HISS predicts that Se on O's site in beta-Ga2O3 (C2/m) (on the O site with 3 Ga neighbours at a mean 1.91 Å, net spin 1 μB at charge +1 and 0 μB at charge 0) (remark: one charge is never the lowest (negative U); such values missed their lab check) has an emission width at 0 K (electron capture at charge +1) of 0.50 eV.

DFT-HSE06 gives a vacancy–N defect pair (V_{C}–N_{C}) in 4H-carborundum (on the hexagonal site of C and the quasi-cubic site of C, net spin 1 μB at charge 0 and 0 μB at charge -1) (remark: such values missed their lab check) an emission width at 0 K (electron capture at charge 0) of 0.41 eV and an emission width at 0 K (hole capture at charge -1) of 0.39 eV.

DD-r2SCAN predicts that a H–N defect pair (H_{i}–N_{O}) in alpha-quartz silicon(IV) oxide (No. 154) (net spin 1 μB at charge +1 and 0 μB at charge 0) (remark: such values missed their lab check) has an emission width at 0 K (electron capture at charge +1) of 0.75 eV and an emission width at 0 K (hole capture at charge 0) of 0.73 eV.

DFT-r2SCAN gives a Cd–Cd defect pair (Cd_{Ga}–Cd_{Ga}) in wurtzite gallium mononitride (net spin 3 μB at charge +1 and 2 μB at charge 0) (remark: the spin is unsure; one charge would lose its carrier to a band; such values missed their lab check) an emission width at 0 K (electron capture at charge +1) of 0.28 eV.